DFT results

formula & symmetry & system & functional & substitutional energy [eV] \\
\hline
Sc6SnSe5 & C2/m & substitutional Ta impurity at the Sc site (site 1 of 2), 1 in 24 & r2SCAN & 3.79 \\
Ca2Al2O5 & Fmmm & substitutional In impurity at the Al site (4-fold site), 1 in 8 & r2SCAN+D3(BJ) & 4.53 \\
beta-Nb2C & P-31m & Bi substituting for Nb, 1 in 18 & HSE06 & 4.91 \\
TaSi2 & P3212 & substitutional Mn impurity at the Ta site, 1 in 9 & PBEsol & 1.13 \\
VCo3 & Pm-3m & Nb substituting for Co, 1 in 24 & N12 & 1.07 \\
MgSn3 & I4/mmm & In substituting for Sn (site 2 of 2), 1 in 24 & PBEsol & -0.05 \\
hexagonal WSi2 & - & substitutional Co impurity at the Si site, 1 in 18 & r2SCAN+rVV10 & 0.44 \\
TaNb2N3 & P-3m1 & substitutional Bi impurity at the Nb site (site 1 of 2), 1 in 16 & r2SCAN+SOC & 7.38 \\